Calculated properties

LDA predicts that Ga<sub>2</sub>YLaO<sub>6</sub> in P4/mmm (constrained to the LaYAl<sub>2</sub>O<sub>6</sub> lattice) has a calculated E<sub>gap</sub> of 3.00 eV. RPBE gives BaCaAg2Si2 in Pmm2 (remark: doubtful: it relaxed to a cell whose proportions differ from the given one's by over 8%) a DOS within ~0.2 eV of E<sub>F</sub> of 0.532 states/eV per atom.